Computed values

[rev-vdW-DF2] CsRbV2N4 (F-43m, #216) (remark: doubtful: the cell and its end members may not have kept one structure): mixing enthalpy with respect to Fd-3m RbVN2 and Fd-3m CsVN2 = -1.870 meV per atom
[DD-r²SCANH] GaAl2PAs2 (P3m1, #156), P = 2 GPa: calculated energy gap = 2.0 eV
[rev-vdW-DF2] FeI4 (Cmmm, #65): average DOS within approximately ±0.4 eV of the Fermi level = 1.159 states/eV per atom, maximum atom-resolved spin moment = 2.412 μ_B
[PET-OMAD-S (machine-learned potential)] Sr2RuAgN (P4/mmm, #123): cell volume per atom = 22 Å3/atom
[r²SCAN+SOC] Ti3ZnAl2 (P4/mmm, #123): average DOS within approximately ±0.4 eV of the Fermi level = 0.848 states/eV per atom
[optB88-vdW] CrB-type YGe, ε = -3.6% along [100], all other strain components zero (remark: without LO-TO splitting): highest optical phonon frequency at Γ = 213 cm-1
[PBEsol+SOC] Mn3Pt2 (P4/mmm), -2% uniaxial strain along [100] (remark: not the ground state; doubtful): magnetic moment = 1.7 Bohr magnetons per atom
[PET-MAD-S 1.6 (machine-learned potential)] Cd2GeSiP4 (I-4, #82): G_H = 37.02 GPa, Young's modulus (Voigt–Reuss–Hill average) = 95.02 GPa, elastic constant C11 = 111.4 GPa, elastic constant C12 = 56.06 GPa, elastic constant C13 = 57.96 GPa, elastic constant C33 = 93.69 GPa
[DFT (r2SCAN)] Sc2GaP (Cmcm, #63), +1% biaxial (001) strain at constant perpendicular cell length (remark: without LO-TO splitting): highest optical phonon frequency at Γ = 354 cm-1
[DFT (r2SCAN)] Ga2Al2BiSb3 (C2, #5): mean bond length at the Bi site for 4-fold coordination = 2.734 Å, mean bond length at the Sb site for 4-fold coordination = 2.672 Å
[DFT-PBEsol] CoPtFe (Imm2, #44): magnetic moment = 1.6 Bohr magnetons per atom
[hybrid DFT (HSE06)] La2NiGa (R3m, #160) (remark: doubtful: it relaxed to a cell whose proportions differ from the given one's by over 8%): calculated energy gap = 0.0 eV
[hybrid DFT (HSE06)] InAl3N3As (P3m1) (remark: without LO-TO splitting): highest optical phonon frequency at Γ = 727 cm-1
[DFT (LDA)] Cd2Si (Fm-3m, #225): compression modulus = 69 GPa
[DFT (LDA)] TiTeS2 (Pmn21): cell volume per atom = 20 Å3/atom
[DFT (r2SCAN)] Mg4Zn2S4TeSe (Cm): lowest optical phonon frequency at Γ (imaginary shown as negative) = 63.25 cm-1